compound; symmetry; theory; predicted Ce³⁺ 5d level position below the host CBM [eV]
tetragonal Al2Ba4NaB8O18Cl3; #102; PBEsol, at the ground state's structure; 1.58